DFT results

amorphous Ge40Si14Se24.4Te21.6 | hybrid DFT (HSE06) (remark: a learned potential made the glass) | calculated gap without tail states 1.595 eV
amorphous Ge32As10Te58 | r2SCAN+D3 (remark: a learned potential made the glass) | calculated gap without tail states 0.957 eV
melt-quenched amorphous Se0.358Ge0.23Sb0.22Te0.192 | hybrid DFT (HSE06) (remark: a learned potential made the glass) | calculated gap without tail states 1.593 eV
melt-quenched amorphous Se0.392Ge0.34Te0.168Si0.1 | hybrid DFT (HSE06) (remark: a learned potential made the glass) | calculated gap without tail states 1.785 eV